First-principles data

At the AM05 level, neutral Vac<sub>Bi</sub> in BiGaRbH (P3m1) (cell size N<sub>atoms</sub> = 36) (remark: doubtful) shows a net spin magnetization integrated over the cell of 0.498 μB and a maximum site-projected spin moment of 0.035 μB. According to PBEsol, C<sub>N</sub> (site 4 of 4) in Al<sub>4</sub>ZnGeN<sub>6</sub> (Cm) (on 1 of 18 sublattice sites) has a net spin magnetization integrated over the cell of 1 μB and a maximum site-projected spin moment of 0.355 μB. According to r²SCAN, neutral Vac<sub>Cd</sub> (site 3 of 7) in ZnCd<sub>7</sub>S<sub>5</sub>Se<sub>3</sub> (P3m1) (cell size N<sub>atoms</sub> = 48) (remark: doubtful: the moment doesn't fit the electron count, so bands are partly filled on this k-mesh) has a net spin magnetization integrated over the cell of 0.920 μB and a maximum site-projected spin moment of 0.165 μB. At the r²SCAN level, As<sub>Ti</sub> in antiferrodistortive TiSrO<sub>3</sub> (on 1 of 8 sublattice sites) (remark: doubtful: the moment doesn't fit the electron count, so bands are partly filled on this k-mesh) shows a net spin magnetization integrated over the cell of 0.630 μB and a maximum site-projected spin moment of 0.132 μB. According to AM05, a neutral Zn-on-Ga antisite in ZnGaNO (Pmc21) (32-atom cell) (remark: doubtful: the moment doesn't fit the electron count, so bands are partly filled on this k-mesh) has a net spin magnetization integrated over the cell of 0.650 μB and a maximum site-projected spin moment of 0.108 μB. According to r²SCAN, a neutral Cs vacancy in CsH2N (P1) (52-atom cell) has a net spin magnetization integrated over the cell of 1 μB. According to r²SCAN, Zr<sub>Ga</sub> in Ga<sub>2</sub>Se<sub>2</sub>Te (I4<sub>1</sub>md) (on 1 of 12 sublattice sites) has a net spin magnetization integrated over the cell of 1 μB and a maximum site-projected spin moment of 0.544 μB. At the r²SCAN level, Ru<sub>Al</sub> in 2H delafossite AlAgO<sub>2</sub> (on 1 of 8 sublattice sites) shows a net spin magnetization integrated over the cell of 1 μB and a maximum site-projected spin moment of 0.714 μB.